Calculated properties

We ran DFT-r2SCAN on Hg2NaO2I [P6222] and found that its isochoric specific heat at 298 K is 0.228 J/(g K). We ran r2SCAN+rVV10 on BaKPS4 [Pnma] and found that its isochoric specific heat at 298 K is 0.461 J/(g K). When GaSe2 [P1] is calculated with r2SCAN+rVV10, the isochoric specific heat at 298 K is 0.311 J/(g K). When CaP2N4 [Cc] is calculated with DFT-r2SCAN, the isochoric specific heat at 298 K is 0.648 J/(g K). When ZnCrO4 (zinc chromate) [Cmcm] is calculated with DFT-r2SCAN, the isochoric specific heat at 298 K is 0.601 J/(g K). When kawazulite (Bi2Te2Se) is calculated with r2SCAN+rVV10, the isochoric specific heat at 298 K is 0.163 J/(g K). We ran DFT-r2SCAN on ZrAsO4 [Cm] and found that its isochoric specific heat at 298 K is 0.482 J/(g K). When BiGdO3 [R-3] is calculated with DFT-r2SCAN, the isochoric specific heat at 298 K is 0.258 J/(g K). We ran r2SCAN+rVV10 on ordered Sn0.5Ge0.5Se [Pmn21] and found that its isochoric specific heat at 298 K is 0.276 J/(g K). When Cr3Mg2YS8 [R-3m] is calculated with DFT-r2SCAN, the isochoric specific heat at 298 K is 0.562 J/(g K). When Cr3O4 (chromium(II,III) oxide) [I41/amd] is calculated with r2SCAN+U, the isochoric specific heat at 298 K is 0.585 J/(g K). We ran DFT-r2SCAN on Rh5Ta4Sb5 [I-4] and found that its isochoric specific heat at 298 K is 0.179 J/(g K).